[r²SCAN] Pd12NiSn3 in P4/mmm, neutral N interstitial, 32-atom cell, from the pure elements: ΔE_f = 0.7 eV
[HSE] CaPdO3 in P6322, neutral Ca interstitial, 30-atom cell, from the pure elements (remark: doubtful: it includes the strain energy of another functional's geometry): ΔE_f = -3.2 eV
[PET-OMat-S (machine-learned potential)] ZnSnSeTe in Cm, monoclinic, neutral V_Zn center, supercell size: 36 atoms, reference: pure elements (remark: doubtful: it includes the strain energy of another functional's geometry): ΔE_f = 1.0 eV
[HSE] HfPdNiAl intermetallic in P-3m1, trigonal, neutral Alᵢ center, supercell size: 32 atoms, reference: pure elements (remark: doubtful: it includes the strain energy of another functional's geometry): ΔE_f = 0.2 eV
[r²SCAN] Mg₇Au₂In intermetallic in I4/mmm, tetragonal, neutral V_Mg center (2-fold site), supercell size: 50 atoms, reference: pure elements (remark: doubtful: a label or description may not fit the structure that was computed): ΔE_f = 1.1 eV
[PET-OMAD-S (machine-learned potential)] SnGe11 in C222, neutral Ge vacancy (site 5 of 5), 24-atom cell, Sn-rich: ΔE_f = 2.1 eV
[DFT-LDA] Zn₃CdS₃Se in P3m1, trigonal, neutral V_S center (next to 3 Cd and 1 Zn), supercell size: 32 atoms, reference: pure elements (remark: doubtful: it includes the strain energy of another functional's geometry): ΔE_f = 3.4 eV
[GGA-PBEsol] CsHgAlF6 in P312, neutral Hg interstitial, 27-atom cell, from the pure elements: ΔE_f = 0.6 eV
[optPBE-vdW] Sr2MgRh4Ge3 in P-4m2, neutral Ge-on-Rh antisite (site 2 of 3), 30-atom cell, from the pure elements (remark: doubtful: it includes the strain energy of another functional's geometry): ΔE_f = 1.9 eV
[r²SCAN+SOC] Sc4Rh3Cu in P4/mmm, neutral N interstitial, 32-atom cell, from the pure elements (remark: doubtful: it includes the strain energy of another functional's geometry): ΔE_f = -2.2 eV
[r²SCAN] NaPSe₃ in P-1, triclinic, neutral V_Se center (site 2 of 3), supercell size: 30 atoms, reference: pure elements (remark: doubtful: it includes the strain energy of another functional's geometry): ΔE_f = 0.7 eV
[MACE-MPA-0 (machine-learned potential)] BeLa3CrS7 in P63, neutral S vacancy (site 3 of 3), 24-atom cell, from the pure elements (remark: not the ground state): ΔE_f = 2.4 eV